Calculated properties

Pt at the Cu/TiN coincidence phase boundary with (111) planes facing each other and Ti-terminated TiN, area per solute 0.66 nm², supercell with 4:3 surface cells, rotation angle 30°, in-plane strains in TiN of -2.4% and -2.4% by DFT (r2SCAN) (remark: not checked against measurements; an idealized interface, with no sites tried inside the TiN; the conductor would break within itself first) -> free-surface segregation energy from a substitutional site in bulk Cu (negative if bound) (solute on the Cu fracture surface) -0.16 eV
clean Ru(0001), band of the rock of CH3 bonded to three Ru (the higher in wavenumber of 2 such; one mode per cell) at the reacting site after the step GaMe3 → GaMe2* + Me*, supercell cross-section 1.0 nm² by rev-vdW-DF2 (remark: not checked against measurements; the product may have lower forms) -> infrared intensity (per cell, field normal to the surface) 0.0 km/mol
Ta_W in freestanding 1L WS2 (2H phase, biaxial strain ε = +2%) by r2SCAN+rVV10 (remark: not checked against measurements) -> formation energy when neutral (from bcc Ta and bcc W) -0.91 eV
ZrSi2 in Cmcm, P migration by the interstitial mechanism, at rest P takes a site of Si and pushes that atom out by r2SCAN+rVV10 on rescaled r2SCAN geometries (remark: not checked against measurements; a lower path may have been missed) -> migration barrier for diffusion along [100] (without zero-point energy) 1.09 eV, migration barrier for diffusion along [100] (with zero-point energy from r2SCAN) 1.07 eV
cubic-derived (Fm-3m) HfO2 (111) film with 5 layers of metal ions and vacuum on both sides, H2O uptake: 4 per 44 Å² per face by one-shot HSE06 on r2SCAN+rVV10 orbitals and geometries (remark: not checked against measurements; the film left that phase as it relaxed, and what it became depends on the search) -> excess energy per surface area (mean of both faces, relative to the crystal and free H2O at 0 K) -0.496 J/m², energy relative to the bulk monoclinic (P21/c) phase and free H2O at 0 K 102.0 meV per cation
β-phase Si3N4(0001) at coverages of 6.0 NH2 nm⁻² and 6.0 NH nm⁻², reaction Ta-N-H* + TaCl5 → Ta-N-TaCl4* + HCl (next cycle's ligand exchange; following N-H* + TaCl5 → N-TaCl4* + HCl and then N-TaCl4* + NH3 → N-TaCl3(NH2)* + HCl and then N-TaCl3(NH2)* + NH3 → N-TaCl2(NH2)2* + HCl and then N-TaCl2(NH2)2* + NH3 → N-TaCl(NH2)3* + HCl and then N-TaCl(NH2)3* + NH3 → N-Ta(NH2)4* + HCl; the grafted Ta is bonded to one NH of the surface), slab area 1.50 nm² per cell by r2SCAN+rVV10 -> zero-point correction to the adsorption energy before reaction 0.01 eV, zero-point correction to the reaction energy (from the separated reactants to the separated products) -0.14 eV
the reaction MoCl5* → MoCl4* + Cl* on Si-terminated Mo3Si(110) precovered with 7.4 Cl per nm², 1.35 nm² cell by harmonic transition-state theory on r2SCAN+rVV10//rev-vdW-DF2 (remark: the same calculation in rev-vdW-DF2 missed its lab check on clean surfaces' barriers; the layer rearranges into a higher form than its reference, and a lower one may exist; may be too fast, as any rise to the separated fragments isn't counted) -> log10 of the forward rate constant in s⁻¹ (200 °C) -3.0, log10 of the forward rate constant in s⁻¹ (300 °C) -0.8, log10 of the forward rate constant in s⁻¹ (400 °C) 0.8, log10 of the reaction probability per collision from the gas (300 °C, if the layer doesn't block it) -7.8
clean Si(100)-p(2×2) with buckled dimers, Zr atom (bonded to 4 N, and to 2 Si of the surface) of intact adsorbed Zr(NEtMe)4, coverage = 0.42/nm2 by r2SCAN ΔSCF on r2SCAN+rVV10 geometries (remark: not checked against measurements; partly dissociated, with a bond stretched by over 18%; less sure for a transition metal in a compound) -> initial-state part of the Zr 3d5/2 shift (relative to Zr bonded to 4 N in gaseous Zr(NEtMe)4) 2.77 eV
N3≡Si• dangling bond near the Si3N4/GaN(1-100) interface, within non-crystalline Si3N4, 4.5 Å from interface no. 1 by hybrid DFT (HSE06) (remark: one site in one model; a metastable level; this method missed its lab check) -> transition level above valence band of GaN (0/-1) 3.21 eV
reaction Ni(iPr-dad)2* → Ni(CH3CH(CH3)NCHCHNC(CH3)CH3)(iPr-dad)* + H* on Ni/Si-terminated NiSi(111) precovered with 3.9 I per nm², 1.54 nm² cell, iPr-dad: 1,4-diisopropyl-1,4-diazabutadiene by r2SCAN+rVV10//rev-vdW-DF2 (remark: the same calculation in rev-vdW-DF2 missed its lab check on clean surfaces' barriers; it binds differently on the clean surface) -> energy of the transition state less that on the clean surface, both relative to the gas 0.96 eV
MoO2Cl2 adsorbed on bare rutile GeO2(110), coverage 0.93 per nm², intact by RPBE-D3//r2SCAN+rVV10 (remark: not checked against measurements; depends on the slab's thickness) -> adsorption energy (negative if bound) -1.13 eV
non-crystalline In–Ga–Zn oxide with [In]:[Ga]:[Zn] = 1:3:6, In atom (with a share of the trapped electrons; neighbours O at 2.18, 2.19, 2.22 and 2.41 Å; nearest metal Zn at 2.59 Å; 2.67 Å from the defect) at interstitial H (charge -1; as a hydroxyl; nearest metals Zn at 2.4 Å, Zn at 2.4 Å, Ga at 2.6 Å, In at 2.7 Å and Ga at 3.0 Å) by HSE06 ΔSCF on r2SCAN geometries (remark: not checked against measurements; a learned potential made the glass; metals trap two of the electrons, and in HSE06 such forms are almost never as stable as charge +1; includes a lasting rearrangement of the glass; without the cell's charged background, about 0.2 eV higher per unit of positive charge) -> core-level In 3d binding-energy shift (relative to its element's mean in the defect-free film) -0.49 eV
vitreous LaAlO3, reaction Al-O + H2O → Al-OH + H-O of one molecule with one Al-O bond, one representative bond, r = 1.75 Å, attacked atom Al (neighbors O ×4), leaving atom O (neighbors Al ×2, La ×2, angles to the bond 85°/121°/126°) by r2SCAN+rVV10 (remark: not checked against measurements; a learned potential made the glass; other bonds change too; the search is unsure in glasses with a metal) -> energy of the molecule beside the bond before it reacts (relative to the free gas and the empty glass) 0.44 eV
clean Ir(111), surface Ir atom (bonded to H and 9 Ir, and to Si of the adsorbate; 0.2 Å above the adsorbate-free surface's top heavy atom) beside reacted SiH2(NHtBu)2 (split into C8H20N2Si (on Ir) and 2 × H (on Ir)), coverage = 0.63/nm2 by r2SCAN on r2SCAN+rVV10 geometries (remark: other products may be lower) -> Bader charge of Ir (ground state) -0.50 e, Bader charge of Ir (with the core hole, counting its charge) -0.59 e
perovskite BaTiO3 with 6 Ba replaced by Nd and 6 Ti by Al in a supercell of 8 formula units, one quasi-random cell, stress-free, space group Ama2, pseudocubic axes a ≤ b ≤ c by DFT-LDA (remark: not checked against measurements; includes local shifts around the defects) -> mean polar displacement of Ti along a 0.000 Å, mean polar displacement of Ti along b 0.018 Å, mean polar displacement of Ti along c 0.018 Å, ionic polarization from formal charges 1.0 μC/cm²
gas-phase reaction Ta(OH)3Cl2 + H2O → Ta(OH)4Cl + HCl by PBE0-D3(BJ)//ωB97X-D3(BJ) (remark: the same calculation in ωB97M-V missed its lab check on transition metals' reaction enthalpies) -> reaction enthalpy at 298 K 13.9 kJ/mol
amorphous indium zinc oxide with an atomic In:Zn ratio of 2:1, O atom (bonded to 2 In and 2 Zn; 2.80 Å from the defect) at an O vacancy holding one H (charge -1; as H on metal; the missing O was bonded to 2 In and 2 Zn; nearest metals Zn at 1.8 Å, In at 1.8 Å, Zn at 2.3 Å, In at 2.3 Å and Zn at 3.3 Å) by DFT (r2SCAN) (remark: such values missed their lab check; a learned potential made the glass; the structure isn't a minimum in HSE06; it may ionize in a larger cell; metals trap two of the electrons, and in HSE06 such forms are almost never as stable as charge +1) -> quadrupole coupling C_Q of ¹⁷O -1.69 MHz, field-gradient asymmetry η 0.83
non-crystalline In–Ga–Zn oxide with [In]:[Ga]:[Zn] = 3:2:1, O atom (bonded to 2 In and 1 Ga; 3.01 Å from the defect) at an O vacancy (charge 0; the missing O was bonded to 2 In, 1 Ga and 1 Zn; nearest metals Zn at 1.5 Å, Ga at 1.7 Å, In at 2.2 Å, In at 2.7 Å and In at 3.2 Å) by DFT (r2SCAN) (remark: such values missed their lab check; a learned potential made the glass) -> quadrupole coupling C_Q of ¹⁷O 3.01 MHz, field-gradient asymmetry η 0.67
(001)-oriented anatase TiO2 after surface hydroxylation (4.7 × 10¹⁴ terminal OH groups/cm²), C atom (in C4H11O3Ti; bonded to 3 H and C; one of 2 alike) of the adsorbed product of the step O-Ti(OEt)3* + H2O → O-Ti(OH)(OEt)2* + EtOH (earlier: Ti(OEt)4 monomer binds at O-H and loses OEt as EtOH), coverage = 0.78/nm2 by r2SCAN on r2SCAN+rVV10 geometries (remark: the real surface's full reconstruction is left out; the product may have lower forms) -> Bader charge of C (ground state) 0.12 e, Bader charge of C (with the core hole, counting its charge) -1.07 e, adsorbate's gain of Bader electrons with the core hole (which overstates the charge transfer) 0.12, range of the initial-state C 1s shifts over the like atoms (highest less lowest) 0.20 eV
sapphire (aluminum oxide), nitrogen-copper pair (N_O–Cu_i), net charge 0 e by DFT (r2SCAN) (remark: such values missed their lab check, which had only other elements) -> initial-state Al 2p binding-energy shift from the perfect crystal (one atom 1.8 Å from the defect's centre) -0.30 eV, initial-state Al 2p binding-energy shift from the perfect crystal (one atom 2.1 Å from the defect's centre, the lower in value of 2 sorts there) -0.40 eV, initial-state Al 2p binding-energy shift from the perfect crystal (one atom 2.1 Å from the defect's centre, the higher in value of 2 sorts there) -0.32 eV, initial-state Al 2p binding-energy shift from the perfect crystal (one atom 2.7 Å from the defect's centre) -0.45 eV, initial-state Al 2p binding-energy shift from the perfect crystal (one atom 2.9 Å from the defect's centre) 0.20 eV, initial-state Al 2p binding-energy shift from the perfect crystal (one atom 5.4 Å from the defect's centre) 0.21 eV
amorphous indium gallium oxide with an atomic In:Ga ratio of 3:1, O atom (neighbours Ga at 1.85 Å (which has 4 O), In at 2.16 Å (5 O), In at 2.24 Å (3 O); 3.08 Å from the defect) at an O vacancy (charge 0; the missing O was bonded to 3 In; nearest metals In at 1.6 Å, In at 2.2 Å, In at 2.6 Å, In at 2.8 Å and Ga at 3.0 Å) by HSE06 on r2SCAN geometries (remark: such values missed their lab check; a learned potential made the glass) -> quadrupole coupling C_Q of ¹⁷O 3.33 MHz, field-gradient asymmetry η 0.47
zincite (zinc oxide), indium-hydrogen pair (In_Zn–H_i), spin magnetic moments of 1 and 0 μB in charge states +1 and 0, respectively, metastable in charge state +1 by hybrid DFT (HSE06) (remark: one charge is never the lowest (negative U); the pair isn't bound at some charges; such values missed their lab check) -> relaxation energy (charge +1, from the geometry of charge 0) 0.83 eV, Huang Rhys factor (charge +1, from the geometry of charge 0) 25, effective phonon energy (charge +1, along the +1/0 configuration coordinate) 28 meV, relaxation energy (charge 0, from the geometry of charge +1) 1.07 eV, Huang Rhys factor (charge 0, from the geometry of charge +1) 26, effective phonon energy (charge 0, along the +1/0 configuration coordinate) 37 meV
the gas-phase protolysis Sn(CH3)2I2 + HI → Sn(CH3)I3 + CH4 by transition-state theory with Eckart tunneling on CCSD(T)//ωB97X-D3(BJ) (remark: the same calculation in ωB97M-V missed its lab check on rates; its basis overbinds saddles with such heavy atoms, so the barrier is probably too low) -> log10 of the rate constant in cm³ molecule⁻¹ s⁻¹ (100 °C, high-pressure limit) -30.0, log10 of the rate constant in cm³ molecule⁻¹ s⁻¹ (200 °C, high-pressure limit) -26.6, log10 of the rate constant in cm³ molecule⁻¹ s⁻¹ (300 °C, high-pressure limit) -24.4, log10 of the rate constant in cm³ molecule⁻¹ s⁻¹ (400 °C, high-pressure limit) -22.8
formation of [Mn(C6H5O7)(H2O)4]⁻ from [Mn(C6H6O7)(H2O)3] and H2O in aqueous solution with release of H⁺, ligand, in any protonation state: citrate by LC-ωPBE-D3(BJ)/SMD//B3LYP-D4 with no outer waters and a literature proton hydration energy (remark: the same calculation in ωB97M-V/SMD missed its lab check; the method's mean absolute error on like measurements is 4.1 log units) -> pKa at 25 °C 11.1
4H-silicon carbide in P63mc, palladium-for-silicon substitution (Pd_Si), 4H polytype, charge 0, spin 1, on the hexagonal site of Si, about Cs symmetry, nucleus: C with 4 Si at 1.88 to 1.89 Å, 4.76 Å from the atom with the most spin, mean of 3 alike by PBEsol on HSE06 geometries (remark: the ground state is unsure) -> isotropic ¹³C hyperfine coupling a 7.13 MHz, axial ¹³C hyperfine coupling b (A∥ = a + 2b) 1.54 MHz, net spin on the atom (in its Voronoi cell) 0.029 electrons
aqueous conversion of [Ti(SO4)(H2O)5]⁺ (octahedral, doublet, ligand bound by 1 sulfuryl O) to [Ti(SO4)(H2O)4]⁺ (octahedral, doublet, ligand bound by 2 sulfuryl O), balanced by liquid water; ligand, in any protonation state: sulfate by LC-ωPBE-D3(BJ)/SMD//B3LYP-D4 with no outer waters (remark: not checked against measurements) -> standard Gibbs energy change at 25 °C 8.6 kJ/mol
fluorinated monoclinic ZrO2(-111), with 18.0 F per nm², reaction Zr* + F* + Sn(acac)2(g) → Zr(acac)* + SnF(acac)(g) at a top Zr atom (originally bonded to 6 F; already out on the surface, 6.4 Å from its lattice site), in a rebuilt form of the surface, 1.33 nm² cell by HSE06-D3(BJ)//r2SCAN+rVV10 (remark: not checked against measurements; includes a rearrangement of the surface; the surface has many rebuilt forms, and lower ones may exist; the surface is metastable, as it has a lower form) -> reaction energy of the ligand's uptake -1.25 eV
α-cristobalite SiO2(101) with 4.9 × 10¹⁴ NH2 cm⁻², etch step (*O)SiF3 + HCl(g) → *OH + SiClF3(g) (HCl breaking the last Si-O back bond; once the site has reacted with 2 HF), supercell cross-section 1.63 nm² by transition-state theory on RPBE//r2SCAN+rVV10 (remark: r2SCAN+rVV10 missed its lab check on barriers; a higher saddle may lie on the way; the surface is metastable, as it has a lower form) -> log10 of the rate of crossing the barrier in s⁻¹ (from the gas at 1 Torr, per free site, 25 °C) -23.8, log10 of the rate of crossing the barrier in s⁻¹ (from the gas at 1 Torr, per free site, 250 °C) -12.7, log10 of the rate of crossing the barrier in s⁻¹ (from the gas at 1 Torr, per free site, 600 °C) -6.8
the reactant complex of the gas-phase oxidative addition Ir(C2H4)(acac) + CH3CH2I → Ir(C2H4)(C2H5)(acac)I, singlet; acac: acetylacetonate by ωB97M-V//ωB97X-D3(BJ) (remark: not checked against measurements) -> enthalpy at 298 K relative to the separated reactants -133.5 kJ/mol
aluminum on Si sites in the tetragonal MoSi2(110) / Ta-terminated WC-type TaN(0001) coincidence interface, area per solute 0.71 nm², supercell with 4:9 surface cells, rotation angle 0.1°, in-plane strains in TaN of 2.8% and 2.5% by DFT (r2SCAN) (remark: this method missed its lab check; an idealized interface, with no sites tried inside the TaN; the host has moments that may be an artifact; the conductor would break within itself first) -> Rice-Wang change in the work of separation per solute atom (negative if embrittling) (solute on the TaN fracture surface) 0.79 eV, change in the work of separation per area (solute on the TaN fracture surface) 0.18 J/m²
MgO in Fm-3m, Ce on Mg's site, charge +2 by PBEsol (partly with r2SCAN force constants) + T-matrix (remark: not checked against measurements; the defect's scattering is probably a little low; a charged defect's resonance can depend on the cell's size) -> lowest resonant phonon-scattering frequency (sharp or broad, from the scattering phase shifts) 4.1 THz
near-interface V_O, SiO2 on Si-strained Si0.75Ge0.25(001), 5.7 Å into the amorphous SiO2 from interface 1, total charge 0, reaction: Si-Si + HF → Si-F + H-Si by r2SCAN + harmonic transition-state theory (remark: one path at one site in one model; the reactants have a lower arrangement; only H's modes are counted; no tunnelling; not checked against measurements) -> kinetic isotope effect on the forward rate, hydrogen over deuterium (at 125 °C) 4.0, kinetic isotope effect on the forward rate, hydrogen over deuterium (at 400 °C) 2.4